Computed values

At the RPBE level, Fe₂PtPd₉ [P4/mmm] shows a net magnetization of 0.8 μ_B/atom.

At the AM05 level, YCrO₃ [Pnma] (spins alternating (110) planes) shows a net magnetization of 0.0 μ_B/atom.